Simulation summary

1. rhombohedral CrVO3 in R3c, #161, +1.5% shear, axes [1-100] and [11-20]: r2SCAN meta-GGA net spin moment 0.20 μ_B/atom
2. trigonal AsVS2Se2 in P3m1, #156: DFT-LDA net spin moment 0.10 μ_B/atom
3. monoclinic MnPS3 in C2/m, #12, -1.5% uniaxial deformation along [010]: rev-vdW-DF2 net spin moment 0.00 μ_B/atom
4. cubic Sr2CoWS6 in Fm-3m, #225: GGA-PBE net spin moment 0.13 μ_B/atom
5. monoclinic Fe5Co3 in C2/m, #12, biaxially strained by -2.4% in the (001) plane: GGA-PBEsol net spin moment 2.20 μ_B/atom
6. orthorhombic CuFeSiO4 in Pnma, #62: r2SCAN meta-GGA net spin moment 0.71 μ_B/atom
7. tetragonal Ba2RuSnO6 in P4/mmm, #123: GGA-PBEsol net spin moment 0.20 μ_B/atom
8. hexagonal PdRuSi in P-62m, #189, biaxially strained by +1% in the (0001) plane: GGA-PBEsol net spin moment 0.10 μ_B/atom
9. C14 HfFe2: SCAN net spin moment 1.22 μ_B/atom [measured: HfFe2 (MgCu2 type, Fd-3m): saturation moment per atom = 0.973 μB]
10. Ba3CrMnO6 in R-3c: PBE+U net spin moment 0.64 μ_B/atom
11. tetragonal CdFeO2 in P4/mmm, #123: RPBE net spin moment 1.01 μ_B/atom
12. monoclinic LiCrO2 in C2/m, #12: PBE+U net spin moment 0.00 μ_B/atom
13. tetragonal Mn3PdN in P-4m2, #115: GGA-PBE net spin moment 0.00 μ_B/atom
14. cubic Ni3Ga in Pm-3m, #221, keeping the Ni3Si lattice: GGA-PBE net spin moment 0.18 μ_B/atom [measured: Ni3Ga (Pm-3m): saturation moment per atom = 0.029 μB (doped with 0.1 at.% Fe; printed per Fe atom, magnetization)]
15. orthorhombic Fe2Co2PtNi3 in Pmm2, #25, -0.8% uniaxial deformation along [100]: GGA-PBE net spin moment 1.42 μ_B/atom
16. orthorhombic CoFeF4 in Cmmm, #65: LAK net spin moment 0.18 μ_B/atom
17. cubic LaFeO3 in Pm-3m, #221: vdW-DF-C09 net spin moment 0.54 μ_B/atom [measured: LaFeO3 (orthorhombic perovskite, Pnma): saturation moment per atom = 0.0088 μB (single crystal, in a saturating field, weak ferromagnetic moment of canted antiferromagnet)]
18. monoclinic NaFeSn2O6 in C2/c, #15, biaxially strained by +1.6% in the (001) plane: LAK (remark: not the ground state) net spin moment 0.50 μ_B/atom
19. MnBr2, two-dimensional (2D) nanosheet, keeping the MnCl2 lattice: PBEsol+U net spin moment 1.67 μ_B/atom
20. orthorhombic K4MnCu3F12 in Cmmm, #65: r2SCAN meta-GGA net spin moment 0.10 μ_B/atom
21. tetragonal TaWCo6 in P4/mmm, #123, -3.6% uniaxial deformation along [110]: GGA-PBE net spin moment 0.14 μ_B/atom
22. rhombohedral LaSc2RuO6 in R3, #146, +6.75% shear, axes [0001] and [1-100]: GGA-PBE net spin moment 0.10 μ_B/atom
23. hexagonal Fe2Re in P6_3/mmc, #194: GGA-PBE net spin moment 0.69 μ_B/atom
24. triclinic RbNi2O3 in P-1, #2: r2SCAN meta-GGA net spin moment 0.14 μ_B/atom
25. rock salt CoO: RPBE (remark: not the ground state) net spin moment 1.48 μ_B/atom
26. orthorhombic Fe3NiO4 in Pmmm, #47, +2% biaxial strain parallel to (001), zero out-of-plane strain: GGA-PBEsol (remark: doubtful) net spin moment 1.56 μ_B/atom
27. zinc blende CrSb in F-43m, #216: AM05 net spin moment 1.50 μ_B/atom
28. MnNiAl in P63/mmc, +2% uniaxial strain along [1-100]: r2SCAN+rVV10 net spin moment 1.29 μ_B/atom
29. tetragonal Cu2MnGaSe4 in I-4, #82, biaxially strained by -1.6% in the (001) plane: GGA-PBEsol net spin moment 0.50 μ_B/atom
30. orthorhombic CuAlSn2O6 in Pmm2, #25: GGA-PBEsol net spin moment 0.01 μ_B/atom
31. trigonal YNdO3 in P3m1, #156, at 2 GPa: GGA-PBE net spin moment 0.60 μ_B/atom
32. orthorhombic Zr2Ti2CrN5 in Immm, #71: rSCAN net spin moment 0.29 μ_B/atom